Calculated properties

| Compound | Symmetry | Case | Functional | Remark | Result |
|---|---|---|---|---|---|
| Al1 Cu1 Se4 Sn1 | I-4 | Si_Al | HSE | further charges may be stable | transition level ε(1+/1-) measured from the VBM 1.48 eV; transition level ε(1+/1-) measured down from the CBM 0.11 eV |
| 4H-SiC | - | Ti_Si–F_i pair | r²SCAN | - | transition level ε(1+/1-) measured from the VBM 0.80 eV |
| At4 Ge1 O12 | P-1 | N_O, Wyckoff site 2i, x = 0.19, y = 0.04, z = 0.19 | r2SCAN with HSE06 band edges | further charges may be stable | transition level ε(3+/1-) measured from the VBM 1.25 eV; transition level ε(3+/1-) measured down from the CBM 2.05 eV |
| As1 Ba2 Br1 Se3 | Pnma | Sn_As | r2SCAN+rVV10 with HSE06 band edges | - | transition level ε(0/1-) measured from the VBM 0.86 eV; transition level ε(0/1-) measured down from the CBM 1.73 eV |
| Ca2 Sn1 | Pnma | Y_Ca, Wyckoff 4c, x = 0.16, y = 0.25, z = 0.57 | r2SCAN with HSE06 band edges | further charges may be stable | transition level ε(1+/0) measured from the VBM 0.39 eV; transition level ε(1+/0) measured down from the CBM 0.01 eV |
| Ge1 O8 Y4 | Pnma | H_i | HSE | - | transition level ε(1+/1-) measured from the VBM 3.13 eV; transition level ε(1+/1-) measured down from the CBM 1.88 eV |
| beta-Si3N4 | - | O_N–Si_N pair | r²SCAN | some electrons of O_N–Si_N(-4) may be the host's own; O_N–Si_N(-4) may not be converged | transition level ε(2-/4-) measured from the VBM 4.66 eV |
| Ga6 O14 Sr5 | P21/c | Li_Sr, reduced coordinates (0.16, 0.09, 0.47), position 4e | HSE | further charges may be stable | transition level ε(1+/0) measured from the VBM 0.66 eV; transition level ε(1+/0) measured down from the CBM 4.10 eV; transition level ε(0/1-) measured from the VBM 0.72 eV; transition level ε(0/1-) measured down from the CBM 4.05 eV |